Q: What does r2SCAN on r2SCAN+rVV10 geometries give for a surface O atom (bonded to 3 Ti; 3.5 Å below the surface's top heavy atom) of hydroxylated (001) face of anatase-phase TiO2 bearing 4.7 terminal OH groups per square nanometer (remark: the real surface's full reconstruction is left out)?
A: The Bader charge of O (ground state) is -1.19 e and the Bader charge of O (with the core hole, counting its charge) is -0.77 e.

Task: estimate the PBE0-D3(BJ) on r2SCAN+rVV10 geometries result for one Kr atom in amorphous SiO2 structure of typical density obtained via bond-switching moves (site of lowest insertion energy in one supercell, nearest atom of the unperturbed glass 3.21 Å from its center, tightest contact Kr–O 3.26 Å) (remark: not checked against measurements; the glass is a bond-switching model).
Answer: solution energy (from the free gas, negative if bound) -0.27 eV

Task: estimate the DFT-r2SCAN result for an In atom (bonded to 6 O at 2.04 to 2.37 Å) in amorphous InGaZnO4 (cooled at 3 K/ps) (defect-free, quenched sample 1) (remark: such values missed their lab check, which had only other elements; a learned potential made the glass; the sign means little, as η is near 1).
Answer: quadrupole coupling C_Q of ¹¹⁵In 165 MHz and field-gradient asymmetry η 0.93

Task: estimate the LDA on PBEsol geometries result for Si randomly substituted for Co in Co (P6_3/mmc) (12.0 per 100 host sites, ferromagnetic initial configuration).
Answer: mean size of an atom's magnetic moment 1.09 μB and largest size of an atom's magnetic moment 1.52 μB

Task: estimate the ωB97M(2)//PBE0-D3(BJ) result for the gas-phase reaction BCl2(NEt2) → BCl(NEt2) + Cl (remark: not checked against measurements).
Answer: bond dissociation enthalpy at 298 K 506.8 kJ/mol

Q: What does PBE0-D3(BJ)/SMD//B3LYP-D4 give for the aqueous reaction H3PO4 + In(OH)2(NHIn(OH)2(H2O))(H2O) → P(O)(OH)2(OIn(OH)2(H2O)) + In(OH)2(NH2)(H2O) (undissociated molecules at 1 mol/L in pure water, no explicit solvent) (remark: checked against only a few measurements)?
A: The Gibbs energy of reaction at 25 °C is -46.3 kJ/mol.

Q: What does DFT-r2SCAN give for a regular Hf-O bond near the interface of HfO2/nitrided SiO2 on Si(001) (1.1 Å into the amorphous SiO2 from interface 2, the first interface of SiO2 with HfO2, total charge 0, reaction: Hf-O + H2O → Hf-OH + H-O) (remark: one path at one site in one model; the end is hardly a minimum; not checked against measurements)?
A: The energy of the final state relative to the neutral site alone and H2O in the gas is 1.72 eV.

Q: What does ωB97M-V//ωB97X-D3(BJ) (ωB97X-V for some structures) give for the gas-phase oxidative addition MoCp(CO)(NO) + H2 → MoH2Cp(CO)(NO) (remark: this method missed its lab check on activation energies)?
A: The transition-state enthalpy at 298 K (relative to the separated reactants, quintet path, step 1 of 2) is 158.2 kJ/mol.

Task: estimate the B2GP-PLYP-D3(BJ)//ωB97X-D3(BJ) result for dissociative electron attachment to gas-phase SiHF2 yielding H⁻ and SiF2 (remark: not checked against measurements).
Answer: thermochemical threshold energy at 0 K 1.24 eV

Task: estimate the harmonic transition-state theory on RPBE//rev-vdW-DF2 result for the reaction Ni(CH2CHCH2)(Cp)* → Ni(CH2CHCH)(Cp)* + H* on Ni(111) (remark: the barrier may be too low, as DFT didn't follow the whole path; the reactant is unbound in this method, so this means little).
Answer: log10 of the forward rate constant in s⁻¹ (200 °C) 9.4, log10 of the forward rate constant in s⁻¹ (300 °C) 9.9 and log10 of the forward rate constant in s⁻¹ (400 °C) 10.3

Q: What does rev-vdW-DF2 give for the reaction cyclo[CH2CH2CH2CHCHCH]* → chd* + H* on Si-terminated C49-TiSi2(021) (axes a < c < b) (chd: 1,3-cyclohexadiene)?
A: The C-H distance in the transition state (breaking bond) is 1.71 Å, the magnitude of the transition state's imaginary frequency (rigid slab) is 666 cm-1, the net Bader charge on the adsorbate in the transition state is -0.99 e and the zero-point correction to the forward barrier is -0.17 eV.

Q: What does HSE06 ΔSCF give for a Hf atom (bonded to 7 O at 2.03 to 2.28 Å; 6.4 Å into the orthorhombic HfO2 from the interface) in a stack of orthorhombic HfO2(100) on amorphous Al2O3 (remark: atoms' shifts narrowly missed their lab check; one small model of the interface; the frozen core made Hf's shifts 21% too large in test molecules)?
A: The core-level Hf 4f binding-energy shift (relative to the mean line inside the orthorhombic HfO2) is 0.04 eV.